First-principles data

clean m-ZrO$_2$($\bar{1}$11), surface Zr atom (bonded to 7 O, and to F of the adsorbate; 1.4 Å below the adsorbate-free surface's top heavy atom) beside reacted CF2 (split into CF (on O and Zr) and F (on Zr)), adsorption density 0.75 nm⁻² by r2SCAN ΔSCF on r2SCAN+rVV10 geometries (remark: its lab check passed, but had no case like this; other products may be lower; less sure for a transition metal in a compound) → Zr 3d5/2 BE shift from the substrate signal -0.22 eV, initial-state Zr 3d5/2 chemical shift referenced to the substrate signal -0.33 eV, screening component of the substrate-referenced zirconium 3d5/2 binding-energy shift 0.11 eV